Calculated properties

We ran HSE06+D3(BJ) on TeBiBr (space group P3m1, no. 156) and found that its volume per atom is 33 Å^3/atom.
We ran r²SCAN on ZrOsIrAl (space group F-43m) (on the lattice of TiOsIrAl) and found that its average distance from each atom to its closest neighbor is 2.633 Å and its mean distance between the zirconium site and the 8 closest atoms is 2.633 Å.
When MgPb5SSe5 (space group P2/m, no. 10) is calculated with r²SCAN (remark: without LO-TO splitting), the highest Γ-point phonon frequency is 207 cm^-1.
We ran GGA-PBEsol on Ru2AuAl3 (space group P4/mmm, no. 123) and found that its electrical resistivity at 300 K is 7 micro-ohm cm.
We ran HSE on YScO3 (space group Imma, no. 74) and found that its volume per atom is 12 Å^3/atom.
We ran HSE on Cd4S3Te (space group Cm, no. 8) (-1.5% [100] uniaxial strain, lateral dimensions fixed) and found that its lowest zone-centre optic mode frequency (negative when imaginary) is 32.76 cm^-1.
We ran GGA-PBEsol on YScIn2N4 (space group P4/mmm, no. 123) (biaxial ε_∥ = +2.4%, (001) plane) and found that its volume per atom is 13 Å^3/atom.
When Be2Zn3S2Te3 (space group R3m, no. 160) is calculated with PBE0+SOC, the computed E_gap is 1.9 eV.
We ran r²SCAN+D3(BJ)-ATM on ScPd4AlGa2 (space group P4/mmm, no. 123) and found that its computed E_gap is 0.0 eV.
We ran GFN1-xTB (tight binding) on ZrSi3C4 (space group P-4m2, no. 115) (remark: without LO-TO splitting) and found that its highest Γ-point phonon frequency is 715 cm^-1.
We ran WC on Pd2CuSn4 (space group R-3m, no. 166) (sheared by +3.6% between the [0001] and [1-100] axes) and found that its electronic density of states near the Fermi level (within about 0.2 eV) is 0.375 states/eV per atom, its elastic strain energy is 3.308 meV/atom and its shear component of the stress tensor is 1.406 GPa.
We ran GGA-PBEsol on Sc2ZrIn (space group Pmm2, no. 25) and found that its E_form is -0.2 eV atom⁻¹.
We ran PET-MAD-S 1.6 (machine-learned potential) on TiV2Ru (space group F-43m, no. 216) (remark: without LO-TO splitting) and found that its highest Γ-point phonon frequency is 274 cm^-1.
We ran HSE12s on AuAs (space group P-3m1, no. 164) and found that its electronic density of states near the Fermi level (within about 0.2 eV) is 0.339 states/eV per atom.
We ran r²SCAN on CaReF6 (space group R-3m, no. 166) (same cell size and shape as SrReF6) (remark: without LO-TO splitting) and found that its highest Γ-point phonon frequency is 607 cm^-1.
We ran OFR2 on InGa4As3Sb2 (space group R3m) and found that its volume per atom is 26 Å^3/atom.
We ran r²SCAN on Hg5S3SeTe (space group Imm2, no. 44) and found that its volume per atom is 28 Å^3/atom.
We ran SevenNet-l3i5 (machine-learned potential) on KAgTe (space group P63/mmc, no. 194) (remark: without LO-TO splitting) and found that its highest Γ-point phonon frequency is 134 cm^-1.
When Zn3S2Se (space group P31m, no. 157) is calculated with GGA-PBEsol, the volume per atom is 20 Å^3/atom.
We ran HISS on Sr6Bi3IBr2 (space group C2/m) and found that its direction-averaged hole mass m_h (harmonic mean) is 0.420 mₑ, its Hill shear modulus is 12.32 GPa, its Young's modulus E in the Hill approximation is 31.21 GPa, its frequency of the highest optical mode at Γ in the computed cell is 136.4 cm^-1, its mixing enthalpy with respect to R-3m Sr2BiI and R-3m Sr2BiBr is 4.142 meV/atom and its polycrystalline Poisson's ratio ν (Hill average) is 0.267.
When Pd4PtAg4 (space group I4/mmm) is calculated with GGA-PBEsol, the elastic stiffness c33 is 212.0 GPa, the elastic stiffness c44 is 86.52 GPa, the frequency of the highest optical mode at Γ in the computed cell is 186.1 cm^-1, the mixing enthalpy with respect to I4/mmm Pd5Ag4 and I4/mmm Pt5Ag4 is -8.202 meV/atom, the polycrystalline Poisson's ratio ν (Hill average) is 0.351 and the polycrystalline longitudinal sound velocity is 4.412 km s⁻¹.
When Ca2VO4 (space group I4/mmm, no. 139) (same cell size and shape as Sr2VO4) is calculated with r²SCAN, the total magnetic moment per atom is 0.1 μB/atom.
When BiSbIn2O6 (space group R3, no. 146) is calculated with WC (remark: doubtful: it includes the strain energy of another functional's geometry), the mixing enthalpy with respect to R3c BiInO3 and R3c SbInO3 is 9.284 meV/atom.
When PdCu7 (space group Fm-3m, no. 225) is calculated with r²SCAN+rVV10, the volume per atom is 12 Å^3/atom.
We ran OFR2 on ZrVAl2 (space group I4/mmm) (on the lattice of TiVAl2) and found that its electronic density of states near the Fermi level (within about 0.2 eV) is 0.561 states/eV per atom and its ⟨v_F⟩ is 4.181 10⁵ m/s.
When LiInTe2 (space group P-3m1, no. 164) (+1.5% [11-20] uniaxial strain) is calculated with SOGGA11-X, the volume per atom is 28 Å^3/atom.
We ran r²SCAN+D3(BJ) on NaLi2BrI2 (space group I4/mmm, no. 139) and found that its static k value is 18.
We ran HSEsol on TaNb3Mo4 (space group Pmm2, no. 25) and found that its computed E_gap is 0.0 eV.
Experimentally, unstrained CdS (cubic, F-43m) has a = 5.832 Å (300 K) and a density of 4.82 g/cm³. When zinc-blende CdS (space group F-43m, no. 216) (-0.75% [111] uniaxial strain) is calculated with r²SCAN, the unit cell dimension a is 5.878 Å, the mass density is 4.725 g cm⁻³, the average distance from each atom to its closest neighbor is 2.544 Å, the shortest Cd nearest-neighbour distance is 2.544 Å, the first-shell Cd bond distance (max.) is 2.546 Å and the average strain perpendicular to the loading direction is 0.236 %.
We ran r²SCAN on Lu3MoO6 (space group R-3, no. 148) (same cell size and shape as Y3MoO6) and found that its maximum spin magnetic moment on a single atom is 2.483 μB.
When Cd3SnSeTe3 (space group P4/mmm, no. 123) is calculated with GGA-PBEsol, the volume per atom is 27 Å^3/atom.
We ran r²SCAN on Ga4PAs2Sb (space group I-4, no. 82) and found that its computed E_gap is 0.9 eV.